First-principles data

We ran DFT-r2SCAN on lead replacing silicon at the Shockley partial of 90° character in Si (space group Fd-3m) (Burgers vector 1/6⟨112⟩, line along ⟨110⟩, glide plane (111), core structure: glide set, with the single-period reconstruction, one defect per 15.4 Å of line) and found that its shortest interatomic distance from Pb in the bulk crystal (charge state 0) is 2.58 Å, its Löwdin charge of Pb in the bulk, charge state 0 is 0.08 e and its relaxation volume Ω_rel in the bulk for charge state 0 is 14.3 Å^3.